Simulation summary

| crystal | space group | experiment | functional | result |
|---|---|---|---|---|
| As7Mn12Zr2 | P-6 | - | DFT-PBE | lattice constant a 9.795 Å; lattice constant c 3.579 Å |
| 3R-CuO2Y | - | a = 3.533, c = 17.136 Å (delafossite) | DFT-PBEsol | lattice constant a 3.512 Å; lattice constant c 16.93 Å; density 5.081 g/cm³; mean distance to the nearest neighbour 1.922 Å; shortest distance from Cu to its first shell of neighbours 1.806 Å; longest distance from Cu to its first shell of neighbours 1.806 Å |
| fcc copper | - | a = 3.61 Å (cubic), density = 8890 kg/m³ (fcc) | DFT-PBEsol | lattice constant a 3.578 Å; density 9.217 g/cm³; mean distance to the nearest neighbour 2.530 Å; shortest distance from Cu to another atom 2.530 Å |
| N2ScY | P4/mmm | - | DFT-PBEsol | lattice constant a 3.315 Å; lattice constant c 4.673 Å; density 5.236 g/cm³; mean distance to the nearest neighbour 2.337 Å |